First-principles data

hydroxylated monoclinic HfO2(001) surface (7.6 bridging OH/nm²), Si atom (in Cl5Si2; bonded to 3 Cl and Si) of the adsorbed product of the step O-H* + Si2Cl6 → O-Si(SiCl3)Cl2* + HCl (SiCl3 = trichlorosilyl), coverage 0.95 per nm²; r²SCAN ΔSCF on r²SCAN+rVV10 geometries (remark: not checked against measurements; the product may have lower forms); Si 2p3/2 core-level shift with respect to Si bound to 3 Cl and another Si in gaseous Si2Cl6 -2.10 eV; initial-state Si 2p3/2 binding energy shift with respect to Si bound to 3 Cl and another Si in gaseous Si2Cl6 -1.06 eV; Si 2p3/2 final-state shift vs. Si with 3 Cl and one Si as nearest neighbors in Si2Cl6 vapor -1.04 eV